## wurtzite AlN (P63mc), O on N's site next to Ti on Al's site, charge -1, spin 3/2, about C1 symmetry, nucleus: Al with 4 N at 1.81 to 1.90 Å, 3.2 Å from the atom with the most spin
HSE06 results
e²qQ/h of ²⁷Al: -5.18 MHz
asymmetry parameter η: 0.41
Voronoi atomic spin population ρ: 0.013 electrons
spin-up minus spin-down s occupation in the atom's PAW sphere: 0.004 electrons
l = 1 component of the spin population in the atom's PAW sphere: 0.005 electrons
d contribution to the site's PAW-sphere spin magnetisation: 0.001 electrons